When cubic strontium fluoride ((110) biaxial strain, ε = +1.6%) is calculated with DFT-PBE (remark: doubtful), the hole mass (harmonic mean over directions) is 2.216 m_e. We ran DFT (LDA) on Rb₂InScSe₄ (space group No. 121) and found that its hole mass (harmonic mean over directions) is 1.634 m_e. When In₂AlGaS₆ (space group No. 1) is calculated with mBJ (remark: doubtful), the hole mass (harmonic mean over directions) is 1.247 m_e. We ran DFT-PBEsol on In₃AlB₂N₆ (space group No. 8) (at 2.5 GPa) and found that its hole mass (harmonic mean over directions) is 0.409 m_e. When RbBiO₂ (space group No. 166) is calculated with DFT (LDA), the hole mass (harmonic mean over directions) is 1.848 m_e. We ran rev-vdW-DF2 on laurionite (HPbOCl) (shear strain of +2.25% between the [001] and [010] directions) and found that its hole mass (harmonic mean over directions) is 1.556 m_e, its energy relative to the unstrained cell is 0.160 meV/atom and its shear stress is 0.151 GPa. When barium stannate (BaSnO₃) (space group No. 87) (lattice fixed to that of BaTiO₃) is calculated with DFT-PBE, the hole mass (harmonic mean over directions) is 3.108 m_e. When Pb7S4Se3 (space group R-3m) (+1.5% uniaxial strain along [0001]) is calculated with DFT-PBE, the hole mass (harmonic mean over directions) is 0.145 m_e, the energy relative to the unstrained cell is 0.976 meV/atom and the uniaxial stress, positive in tension is 0.766 GPa.